First-principles data

Crystal & Case & Method & Remark & Result \\
\hline
Ge-substituted Al dangling bond (three N back-bonds) near the Si$_{3}$N$_{4}$/polar Al$_{0.25}$Ga$_{0.75}$N interface & interface 1: metal-face Al$_{0.25}$Ga$_{0.75}$N(0001)/Si$_{3}$N$_{4}$, 0.7 Å into Al$_{0.25}$Ga$_{0.75}$N & DFT-HSE06 & one site in one model & net spin polarization N↑ − N↓ in charge state -2 0.00 μ_B; d(Ge–N), shortest bond of the Ge atom, q = -2 2.003 Å; partial charge of the germanium atom from intrinsic atomic orbitals, charge state -2 0.51 e \\
near-interface oxygen interstitial in SiO$_{2}$/4H-SiC(1-100) & 5.5 Å into 4H-SiC from interface 2, configuration with 1 C + 1 Si neighbours in the 0 state and 4 Si neighbours in the -2 state & DFT-HSE06 & one site in one model & net spin polarization N↑ − N↓ in charge state -1 1 μ_B; d(O–C), shortest bond of the O atom, q = -1 1.396 Å; partial charge of the oxygen atom from intrinsic atomic orbitals, charge state -1 -0.69 e; highest Hirshfeld atomic spin density, on Si, q = -1 0.16 μ_B \\